According to HSE12s, Ta substituting for Nb (site 3 of 4) in Nb4V3C2N5 (Imm2) (12.5% Ta) has a total spin moment ms of the cell of 8.254 μ_B and a largest atomic spin magnetic moment of 1.683 μ_B.

At the PBEsol level, a neutral P vacancy (site 1 of 7) in In3GaAl3P7 (Cm) (42-atom cell) (remark: doubtful: the moment doesn't fit the electron count, so bands are partly filled on this k-mesh) shows a total spin moment ms of the cell of 0.875 μ_B and a largest atomic spin magnetic moment of 0.072 μ_B.

According to r²SCAN+rVV10, neutral In(i) in CsK2InCl6 (#146) (40-atom host supercell) has a total spin moment ms of the cell of 1 μ_B and a largest atomic spin magnetic moment of 0.361 μ_B.

According to PBEsol, Sb(Cd) (next to 1 Se and 3 Te) in Cd3ZnSeTe3 (#25) (1 out of 12) (remark: doubtful: the moment doesn't fit the electron count, so bands are partly filled on this k-mesh) has a total spin moment ms of the cell of 0.750 μ_B and a largest atomic spin magnetic moment of 0.215 μ_B.

According to r2SCAN, W substituting for Cu in delafossite CuAlO2 (R-3m) (1 in 16) has a total spin moment ms of the cell of 5 μ_B.

According to r²SCAN+D3(BJ), Te(I) in aurous iodide (#67) (1 out of 16) has a total spin moment ms of the cell of 1 μ_B and a largest atomic spin magnetic moment of 0.408 μ_B.

At the PBEsol level, P(Se) in dilanthanum triselenide (#167) (dopant: P, 8.33%) shows a total spin moment ms of the cell of 1.001 μ_B and a largest atomic spin magnetic moment of 0.277 μ_B.

At the r2SCAN level, a neutral As vacancy (site 2 of 2) in In3AlP3As (Cm) (32-atom cell) (remark: doubtful: the moment doesn't fit the electron count, so bands are partly filled on this k-mesh) shows a total spin moment ms of the cell of 0.889 μ_B and a largest atomic spin magnetic moment of 0.105 μ_B.

According to LDA, Bi substituting for Sn in Na2CoSnO4 (P2/m) (1 in 4) has a total spin moment ms of the cell of 13 μ_B and a largest atomic spin magnetic moment of 2.594 μ_B.

At the LDA level, neutral V(Ti) (site 2 of 3) in LiTi3O6 (#146) (40-atom host supercell) shows a total spin moment ms of the cell of 0.003 μ_B and a largest atomic spin magnetic moment of 0.000 μ_B.

According to r2SCAN, neutral V(P) (site 2 of 4) in InGaPAs (#160) (48-atom host supercell) (remark: doubtful: the moment doesn't fit the electron count, so bands are partly filled on this k-mesh) has a total spin moment ms of the cell of 0.875 μ_B and a largest atomic spin magnetic moment of 0.096 μ_B.

At the mTASK level, a neutral Cl vacancy (4-fold site) in Cs2AgCl7 (C2/m) (30-atom cell) shows a total spin moment ms of the cell of 1.001 μ_B and a largest atomic spin magnetic moment of 0.153 μ_B.

At the optPBE-vdW level, a neutral Se vacancy in a sheet of VSe2 (36-atom cell) (remark: doubtful: the moment doesn't fit the electron count, so bands are partly filled on this k-mesh) shows a total spin moment ms of the cell of 5.415 μ_B and a largest atomic spin magnetic moment of 0.634 μ_B.

According to SCAN+rVV10, a neutral H vacancy in PH4Br (P4/nmm) (48-atom cell) has a total spin moment ms of the cell of 1 μ_B and a largest atomic spin magnetic moment of 0.315 μ_B.

According to PBEsol, Zr(Sc) (next to 1 Co and 7 Ir) in Sc3Ir2Co (#164) (dopant: Zr, 5.56%) (remark: doubtful) has a total spin moment ms of the cell of 2.394 μ_B.

According to PBEsol+U, Zn-site vanadium in B1 zinc monoxide (dopant: V, 6.25%) has a total spin moment ms of the cell of 2.926 μ_B and a largest atomic spin magnetic moment of 2.643 μ_B.